Compound & Symmetry & Theory & Result \\
\hline
La$_3$Fe$_2$RuCo$_6$ & C2/m & r²SCAN & V/N 18.6 Å^3/atom \\
NbZrGe$_2$As$_2$ & P4mm & HSE06 & bulk modulus K 138 GPa \\